Simulation summary

CuCeGe2 (space group No. 63) was studied in r2SCAN, where its electron occupation of the 4s subshell per germanium atom equals 1.4, its germanium 4s band centre (filled states only, Fermi level at zero) equals -8.92 eV, its electron occupation of the 4p subshell per germanium atom equals 2.9 and its germanium 4p band centre (filled states only, Fermi level at zero) equals -3.27 eV. CaAu8 (space group I4/mmm) was studied in r2SCAN, where its zz component of the Ca electric-field-gradient tensor in its principal axis system equals -1.07 ×10²¹ V/m², its quadrupole asymmetry parameter for calcium equals 0.00, its Ca quadrupolar coupling magnitude equals 1.06 MHz and its highest Ca NQR frequency equals 0.227 MHz. Within r2SCAN, Sr2GaSnS5 (space group Cmc21) is found to have a DOS at the Fermi level of 0.39 per eV per atom. Within r2SCAN+SOC, Zr6CoBr15 (space group No. 229) is found to have a conduction-band spin-splitting coefficient α of 0.00 eV Å. Within r2SCAN, PdVNb2 (space group No. 123) is found to have an unscreened intraband plasma energy of 5.19 eV, a minimum unscreened plasma energy over polarizations of 5.13 eV, a position of the lowest plasmon resonance of 10.84 eV, a Q_LSP (−ε′/ε″) at 633 nm of 0.15, a solar absorptance at zero transmittance of 35 % and a daylight transmittance of a 10 nm film of 13 %. Al3InSr2 (space group No. 8) was studied in r2SCAN, where its real part ε1 of the complex permittivity for 633 nm light equals 8.4 and its ε2 at 633 nm equals 30. Within r2SCAN, Ca3Pd2Zn2P4 (space group P-3m1) is found to have an optical reflectivity R at 450 nm of 30 %, an optical reflectivity R at 550 nm of 31 %, an optical reflectivity R at 633 nm of 36 % and an optical reflectivity R at 650 nm of 34 %. Y2ZnIn3 (space group Fmmm) was studied in r2SCAN, where its bulk resistivity times mean free path along the axis where the product is largest equals 19.9 ×10⁻¹⁶ Ω m².